- Nb2RhAu (P4/mmm, #123): r2SCAN permittivity at 633 nm (ε1) -8.0, permittivity at 633 nm (ε2) 28
- Sr2ZnBi5 (I4mm, #107): r2SCAN+rVV10 field gradient Vzz (Sr) 1.62 ×10²¹ V/m², field gradient's asymmetry (Sr) 0.49, quadrupole coupling size (Sr) 11.9 MHz, highest NQR line (Sr) 1.95 MHz, field gradient Vzz (Zn) 5.08 ×10²¹ V/m², field gradient's asymmetry (Zn) 0.00
- HfSn(PO4)2 (C2/m): r2SCAN bulk over shear modulus 1.70, longitudinal sound speed 4.96 km/s, transverse sound speed 2.85 km/s, mean sound speed 3.16 km/s, Debye temperature 392 K, minimum lattice thermal conductivity 1.0 W/(m K)
- RaTc2P2 (I4/mmm, #139): r2SCAN net moment 0.1 μB per atom
- Ti6AuZn (Pm-3, #200): r2SCAN bulk modulus 129 GPa
- HgSH (P21/c, #14): r2SCAN+rVV10 shifted to the HSE06 gap refractive index at long wavelengths 2.52, electronic permittivity 6.36, refractive index at 589 nm 2.76, birefringence at long wavelengths 0.629, birefringence at 589 nm 0.868, onset of direct absorption at 1 per μm 2.73 eV
- Ca4ZnO5 (I4, #79): r2SCAN quadrupole coupling size (Zn) 1.44 MHz, highest NQR line (Zn) 0.432 MHz
- LiCa2YSe4 (P2/m, #10): r2SCAN electron mass (along b) 0.29 m_e, electron mass (along [101]) 0.32 m_e, electron mass (along [10−1]) 4.0 m_e